Computed values

| Compound | Space group | System | Method | Frequency of the lowest Γ-point optical mode (negative values denote imaginary frequencies) [1/cm] |
|---|---|---|---|---|
| CrMoS₄ | P6̄m2 | (0001) biaxial strain, ε = +1.2% | DFT (LDA) | 41.42 |
| HgMgSe₂ | R3m | - | RPBE | 37.70 |
| CuAu-ordered AlGaN₂ | - | - | DFT-PBEsol | 251.6 |
| ZrTiN₂ | P4/mmm | - | DFT-PBEsol | 226.0 |